Computed values

In the lab, Cs1 Ge1 I3 (R3m) shows a band gap of 1.6 eV. At the HSE06 level, Cs1 Ge1 I3 (space group R3m) shows a calculated direct gap E<sub>g</sub>^dir of 0.96 eV.
At the HSE06 level, Cs1 K1 Te3 (space group Imm2) shows a calculated direct gap E<sub>g</sub>^dir of 1.33 eV.
According to HSE06, Cu1 Mn7 Si13 (space group Cc) has a calculated direct gap E<sub>g</sub>^dir of 1.21 eV.
At the HSE06 level, RbZrSF3 (space group Pmma) shows a calculated direct gap E<sub>g</sub>^dir of 3.04 eV.
At the HSE06 level, Li8 O6 Sn1 (space group R-3) shows a calculated direct gap E<sub>g</sub>^dir of 5.96 eV.
According to HSE06, double perovskite La<sub>2</sub>MgTiO<sub>6</sub> has a calculated direct gap E<sub>g</sub>^dir of 3.33 eV.
At the HSE06 level, Be1 K1 Se3 Y1 (space group Cmcm) shows a calculated direct gap E<sub>g</sub>^dir of 3.04 eV.
According to HSE06, Mg2 O4 Sn1 (space group Pbam) has a calculated direct gap E<sub>g</sub>^dir of 4.75 eV.